DFT results

ordered Sn₀.₅Ge₀.₅ (space group C2/m, No. 12), -3.6% biaxial strain in the (010) plane / GFN1-xTB (tight binding) / volume: 18.5 Å³ per atom
ZrNiGe (space group Pnma, No. 62), +1% uniaxial strain along [010] / PBEsol / volume: 15.3 Å³ per atom
FeRh₃Ni₃ (space group I4mm, No. 107) / r2SCAN (remark: doubtful) / volume: 12.4 Å³ per atom
Cu₂CdGeSeS₃ (space group P1, No. 1), P1 order with 67% unlike pairs / MACE-MPA-0 (machine-learned potential) / volume: 21.3 Å³ per atom